Q: What does hybrid DFT (HSE06) give for CdZn₃S₃Se (P3m1)?
A: The calculated widest gap near the Fermi level is 1.769 eV and the calculated gap between filled and empty levels is 1.769 eV.

Task: estimate the r2SCAN-L result for Ni substituting for Co (NiCo) (site 2 of 2) in Hf₃Zr₃Co₄Si₆ (Amm2) (1 in 12) (remark: doubtful: it includes the strain energy of another functional's geometry).
Answer: substitution energy -0.19 eV

Q: What does r2SCAN+rVV10 give for the Ni₅As (110) surface (C2/m) (8.1 Å film)?
A: The calculated band gap is 0.00 eV.

Q: What does PET-OMat-S (machine-learned potential) give for AgAu₃In₈ (P422)?
A: The transverse speed of sound in a polycrystal is 0.913 km/s and the elastic Debye temperature is 108.0 K.